Calculated properties

| Crystal | Space group | Case | Theory | Remark | Maximum zone-center phonon frequency (no LO-TO splitting) [cm⁻¹] |
|---|---|---|---|---|---|
| tetragonal Ta₃Cu | P4/mmm | - | HSE06 | without LO-TO splitting | 177 |
| orthorhombic TaPt₂ | Cmcm | - | MACE-MPA-0 (machine-learned potential) | without LO-TO splitting | 167 |
| SrLaFe | Cmcm | - | PBEsol | without LO-TO splitting | 242 |
| rhombohedral Ga₄AlP₂As₃ | R3m | +3% biaxial strain parallel to (0001), zero out-of-plane strain | SevenNet-l3i5 (machine-learned potential) | without LO-TO splitting | 355 |